Simulation summary

[r2SCAN+rVV10] α-cristobalite SiO2(101) with 4.9 single silanols per nm², band of the O-H stretch of OH bonded to B (one mode per cell) at the reacting site before the step B-O-H* + HfCl4 → B-O-HfCl3* + HCl (earlier: BCl3 binds at O-H and loses Cl as HCl, then H2O replaces the grafted group's Cl with OH, releasing HCl (twice)), 1.6 nm² cell (remark: not checked against measurements): integrated IR absorption intensity per cell, polarised along the surface normal = 36 km/mol